Within PBEsol ΔSCF on r²SCAN+rVV10 geometries, a surface Rh atom (bonded to 9 Rh, and to F of the adsorbate; level with the adsorbate-free surface's top heavy atom; one of 6 alike) beside the adsorbed product of the step WF5* → WF4* + F* (earlier: WF6 dissociates at its bond to F) on clean Rh(111) surface (surface coverage 1.01 nm⁻²) (remark: its lab check passed, but had no case like this; the product may have lower forms) is found to have a Rh 3d5/2 core-level binding energy (CLBE, Fermi-level reference, aligned to one measured peak) of 306.86 eV and a rhodium 3d5/2 core-electron binding energy shift (ΔCEBE) from the same level in the substrate of -0.35 eV.